DFT results

Formula; System; Method; Al-I distance (bond that the reaction forms) [Å]; Al-I Mayer bond order (bond that the reaction forms)
product-side complex on the gas-phase ligand-exchange pathway from Ta(CH3)3I2 + Al(CH3)3 to Ta(CH3)4I + Al(CH3)2I; singlet state; ωB97X-D3(BJ); 2.62; 0.64